At the DFT (r2SCAN) level, a Zn atom (bonded to 4 O; 2.64 Å from the defect) at interstitial H (charge +1; as a hydroxyl; nearest metals Zn at 2.4 Å, Zn at 2.5 Å, Zn at 2.5 Å, Zn at 2.6 Å and Ga at 2.8 Å) in amorphous In-Ga-Zn oxide (In:Ga:Zn = 1:3:6) (remark: such values missed their lab check; a learned potential made the glass) shows a quadrupole coupling C_Q of ⁶⁷Zn of 28.5 MHz and a field-gradient asymmetry η of 0.53.

At the DFT (r2SCAN) level, a Zn atom (bonded to 4 O at 1.92 to 2.01 Å) in amorphous InGaZnO4 of low density (4.75 g/cm³) (defect-free, quenched sample 8) (remark: such values missed their lab check; a learned potential made the glass) shows a quadrupole coupling C_Q of ⁶⁷Zn of 32.9 MHz and a field-gradient asymmetry η of 0.63.